DFT results

According to LDA, the (100) surface of ZrVSi2 (Pmn2_1) (thickness t = 5.5 Å) has a mean density of states in a window of roughly ±0.2 eV centred on EF of 0.859 states/eV per atom.

At the GGA-PBE level, the (0001) surface of Mn3Ir (P63/mmc) (8.0 Å film) (remark: doubtful) shows a mean density of states in a window of roughly ±0.2 eV centred on EF of 1.186 states/eV per atom.

At the r²SCAN level, the (11-20) surface of Sr2N (R-3m) (thickness t = 5.7 Å) shows a mean density of states in a window of roughly ±0.2 eV centred on EF of 0.588 states/eV per atom.

At the r²SCAN level, the (100) surface of Te (Cmmm) (6.8 Å film) (remark: doubtful) shows a mean density of states in a window of roughly ±0.2 eV centred on EF of 0.320 states/eV per atom.

At the WC level, the (100) surface of TiVO4 (P-421m) (6.8 Å film) (remark: doubtful) shows a mean density of states in a window of roughly ±0.2 eV centred on EF of 0.282 states/eV per atom and a spin polarisation near the Fermi level of 76.06 %.

At the GGA-PBEsol level, TaInS2 (P-6m2) shows a mean density of states in a window of roughly ±0.2 eV centred on EF of 0.315 states/eV per atom and an average vF of 5.126 10⁵ m/s.

At the GGA-PBEsol level, the (110) surface of Co2PtPd (Pmmm) (thickness t = 4.4 Å) shows a mean density of states in a window of roughly ±0.2 eV centred on EF of 1.384 states/eV per atom, a spin polarisation near the Fermi level of -72.46 % and a maximum site-projected spin moment of 2.017 μ_B.

According to LDA, a film with its surfaces parallel to the (010) planes of Ag2InSn (with a thickness of about 10 Å, orientation given in the ordered crystal's own axes) has a mean density of states in a window of roughly ±0.2 eV centred on EF of 0.392 states/eV per atom.